DFT results

formula & space group & system & functional & remark & energy of formation [eV] \\
\hline
Cu$_2$MgSbS$_4$ & I$\bar{4}$2m & neutral Cu vacancy (V$_{\mathrm{Cu}}$), pure-element reservoirs, 32-atom supercell & HSE06 & doubtful: it includes the strain energy of another functional's geometry & 0.6 \\
LaMn4Al8 & I4/mmm & neutral La interstitial, 26-atom cell, from the pure elements & MACE-MPA-0 (machine-learned potential) & not the ground state; doubtful & 5.6 \\